the zirconium tin platinum selenide ZrSnPtSe$_6$ in No. 156 (+3% biaxial strain in the (0001) plane) was studied in r²SCAN+D3(BJ) (remark: doubtful: the gap is so narrow that the bands may be crossed or inverted), where its calculated band gap equals 0.1 eV.

TaCoIrNi in Pmmm was studied in HSE03, where its calculated band gap equals 0.0 eV.

TlNaZn3O4 in Cm was studied in DFT (LDA), where its calculated band gap equals 2.0 eV.

the calcium gallium oxide Ca$_2$Ga$_2$O$_5$ in No. 46 (+2.4% uniaxial strain along [010]) was studied in AK13, where its calculated band gap equals 3.4 eV.

Within HSE06+D3, C$_{22}$H$_{24}$S$_2$ in No. 2 (at 1.5 GPa) is found to have a calculated band gap of 3.4 eV.

Within optB88-vdW, the nickel palladium tin antimonide Ni$_6$Pd$_2$Sn$_3$Sb in No. 25 is found to have a calculated band gap of 0.0 eV.

Within CAM-B3LYP, Cu4ZnCdGe2S2Se6 in Cm is found to have a calculated band gap of 3.7 eV.

P$_4$Se$_2$S$_3$ in No. 15 (on the lattice of As4Se2S3) was studied in r²SCAN+D3(BJ), where its calculated band gap equals 0.8 eV.

Within MN12-SX, K$_2$SrPbSi$_2$O$_7$ in No. 143 (on the lattice of K2SrPbGe2O7) is found to have a calculated band gap of 4.3 eV.

Within HSE03, Pu$_3$Sn intermetallic in No. 99 (+1.5% biaxial strain in the (100) plane) is found to have a calculated band gap of 0.0 eV.

Within GW (G₀W₀@HSE06), NaLiV$_2$Se$_3$S in No. 12 is found to have a calculated band gap of 0.9 eV.

Within DFT-HSE06, the copper bismuth oxide CuBi$_3$O$_6$ in No. 10 is found to have a calculated band gap of 1.4 eV.

Within HSEsol, the palladium germanide Pd$_2$Ge$_3$ in No. 194 is found to have a calculated band gap of 0.0 eV.

YCuSnS3 in P21/m (+3% biaxial strain in the (001) plane) was studied in DFT-r2SCAN, where its calculated band gap equals 1.5 eV.

Within DFT-PBEsol, LaRhPdSbAs in P4/nmm (-4.5% biaxial strain in the (001) plane, other dimensions held) is found to have a calculated band gap of 0.0 eV.

Within WC, the tungsten silicide WSi in No. 198 is found to have a calculated band gap of 0.0 eV.